Task: estimate the PBE0-D3(BJ)//ωB97X-D3(BJ) result for the electron-induced heterolytic cleavage MnCl(CO)5 → Mn(CO)5⁺ + Cl⁻ in the gas phase (remark: not checked against measurements).
Answer: 0 K thermochemical limit for the reaction 7.12 eV

Task: estimate the r2SCAN+rVV10//PBE0-D3(BJ) result for the gas-phase reaction Al(CH3)I2 → Al(CH3)I + I (remark: not checked against measurements).
Answer: Δ_rH(298 K) 331.1 kJ/mol